Q: What does DD-RSH-CAM give for chromium replacing gallium (Cr_Ga) in monoclinic Ga2O3 (4i site, CN = 6 (O), mean d = 2.00 Å) (remark: less sure for a partly filled d or f shell; the carriers may be the host's own; a charge may not be stable; the host's gap may be too wide; this method missed its lab check)?
A: The transition level above valence band (+3/+2) is 0.59 eV and the transition level below conduction band (+3/+2) is 5.15 eV.

Task: estimate the r2SCAN on r2SCAN+rVV10 geometries result for a Cl atom (in Cl3Si; bonded to Si; one of 3 alike) of reacted SiCl4 (split into Cl3Si (on O) and Cl (on Si)) on am-SiO2 with a surface concentration of 4.1 Si-CH3 moieties per nm² (0.69 nm⁻² coverage) (remark: one small patch, and a learned potential made the glass; other products may be lower).
Answer: Bader charge of Cl (ground state) -0.74 e, Bader charge of Cl (with the core hole, counting its charge) 0.03 e, adsorbate's gain of Bader electrons with the core hole (which overstates the charge transfer) 0.11 and range of the initial-state Cl 2p3/2 shifts over the like atoms (highest less lowest) 0.17 eV